Mo₂Co₃Si Laves phase(101̄0) slab by r²SCAN → surface energy γ 2.9 J/m2
NbMn₂Ni₉(112) slab (P4/mmm) by r²SCAN → surface energy γ 2.4 J/m2
Au₂SnSe₃(021) slab (Cc) by r2SCAN+rVV10 (remark: may be polar) → surface energy γ 0.4 J/m2
HfZr₃N₂(101̄1) slab (P3̄m1) by r²SCAN → surface energy γ 1.9 J/m2
CdIn2GeAs4 (I-42m), (211) surface by r2SCAN+rVV10 → surface energy γ 0.8 J/m2
Pb₂AuI₇(100) slab (P1̄) by r2SCAN+rVV10 → surface energy γ 0.2 J/m2
CaNiAs(112) slab (I4₁md), spin polarisation off by r²SCAN → surface energy γ 1.0 J/m2
geikielite (MgTiO3) (R-3), (10-14) surface by r2SCAN+rVV10 → surface energy γ 1.4 J/m2
Li2MgSiSe4 (Pmn21), (010) surface by r²SCAN → surface energy γ 0.2 J/m2
LiAlGeS₄(112) slab (I4̄) by r2SCAN+rVV10 → surface energy γ 0.8 J/m2
C15 ScAl2 (Fd-3m), (211) surface by r2SCAN+rVV10 → surface energy γ 1.6 J/m2
Sc12Co6In (Im-3), (301) surface by r²SCAN → surface energy γ 1.6 J/m2
L21 Co₂VGa(111) slab by r²SCAN → surface energy γ 2.8 J/m2
MgNiAl4 (Pmma), (210) surface, no spin by r²SCAN → surface energy γ 1.2 J/m2
Hg8Cd3MnTe12 (P1), (110) surface by r2SCAN+rVV10 → surface energy γ 0.3 J/m2
CuPt₅Se₈(100) slab (F4̄3m) by r²SCAN → surface energy γ 0.6 J/m2